Computed values

Crystal & Symmetry & Case & Functional & Remark & Theoretical E$_{gap}$ [eV] & measured \\
\hline
(001) SnSr$_{2}$ surface & Pnma, No. 62 & slab thickness = 10.0 Å & r2SCAN & - & 0.4 & - \\
Br$_{3}$Ca$_{2}$Cl$_{4}$Cs$_{4}$I & Amm2, No. 38 & - & PBE0 & - & 6.2 & - \\
(100) BiLaY surface & I4/mmm, No. 139 & slab thickness = 8.9 Å & vdW-DF-cx & - & 0.0 & - \\
AuNb$_{2}$ & - & (100)-oriented film, thickness ~8 Å, Ta replacing the outermost Nb atoms & r2SCAN & - & 0.0 & - \\
FeSn (iron monostannide) & - & (10$\bar{1}$1)-oriented film, thickness ~8 Å, Pb replacing the outermost Sn atoms & PBEsol+DMFT & - & 0.0 & - \\
β-SrCN2 & R-3m & - & N12-SX & - & 4.3 & - \\
Br$_{3}$Cl$_{3}$HgInTl & P1, No. 1 & - & DD-RSH-CAM & - & 4.6 & - \\
Au$_{3}$Mg$_{2}$PdZn$_{10}$ & Cm, No. 8 & - & PBEsol & - & 0.0 & - \\
(100) Ga$_{3}$PtRu$_{2}$ surface & Cmmm, No. 65 & slab thickness = 8.4 Å & EV93 & - & 0.0 & - \\
V5Ru2 & C2/m & (100) surface, 13.9 Å film & HISS & - & 0.0 & - \\
(110) Mg$_{3}$Ni$_{4}$Sc surface & P4/mmm, No. 123 & slab thickness = 6.5 Å & HSE06 & - & 0.0 & - \\
FePd2O6 & P-31m & sheet, 2 layers & PBEsol+SOC & - & 0.0 & - \\
HfS$_{6}$VZr & P312, No. 149 & - & PBEsol+DMFT & - & 0.0 & - \\
MnCo3Al4 & P4/mmm & - & HSEsol & - & 0.0 & - \\
Mo$_{8}$TaW$_{3}$ & Immm, No. 71 & - & PBEsol & - & 0.0 & - \\
ordered MgS$_{0.2}$Te$_{0.8}$ & I$\bar{4}$m2, No. 119 & - & r2SCAN & - & 2.8 & - \\
GeSc$_{3}$Te$_{2}$ & Fddd, No. 70 & - & r2SCAN & - & 0.0 & - \\
(001) AuPd$_{3}$Zn surface & C2/c, No. 15 & slab thickness = 9.0 Å & BLYP & - & 0.0 & - \\
CoPdNi4 & C2/m & - & BEEF-vdW & - & 0.0 & - \\
(100) Al$_{2}$Mg$_{7}$Zn$_{2}$ surface & C2/m, No. 12 & slab thickness = 10.6 Å & r²SCAN+rVV10 & - & 0.0 & - \\
SbSe$_{2}$ & C2/m, No. 12 & - & DSH & - & 1.1 & - \\
(101) CuNb$_{2}$ surface & I4/mcm, No. 140 & slab thickness = 5.7 Å & v2-sregTM & - & 0.0 & - \\
(100) Hg$_{4}$MgSTe$_{4}$ surface & I$\bar{4}$m2, No. 119 & slab thickness = 6.8 Å & r²SCAN+D3(BJ)-ATM & - & 0.9 & - \\
Ti3Al & I4/mmm & (100) surface, 7.9 Å film & LDA & - & 0.0 & bulk Ti3Al (P63/mmc): band gap = 0 eV (metallic, no gap) \\
MnO$_{4}$Pd & C2/m, No. 12 & 2D slab, 2 ML & r²SCAN+rVV10 & not the ground state & 1.4 & - \\
(100) AlZn$_{7}$ surface & I4/mmm, No. 139 & slab thickness = 7.7 Å & HSE06 & - & 0.0 & - \\
(001) Ga$_{2}$Ti surface & I4$_{1}$/amd, No. 141 & slab thickness = 12.1 Å & HSEsol & - & 0.0 & - \\
AlIn2GaTeSeS2 & Pm & - & HSE06 & - & 1.7 & - \\
(100) ThSi2-type uranium disilicide surface & - & slab thickness = 7.7 Å & r2SCAN & - & 0.0 & - \\
HfS$_{3}$ (hafnium trisulfide) & P2$_{1}$/m, No. 11 & - & HSE06+D3(BJ) & - & 1.8 & optical gap = 1.95 eV (ZrSe3 type, diffuse reflectance spectroscopy) \\
(110) FeB-type zirconium monosilicide surface & - & slab thickness = 8.3 Å & HSE03 & - & 0.0 & bulk ZrSi (B27, Pnma): band gap = 0 eV (metallic, no gap) \\
(001) Ag$_{5}$Au$_{6}$Cu surface & Immm, No. 71 & slab thickness = 18.2 Å & HSE06 & - & 0.0 & - \\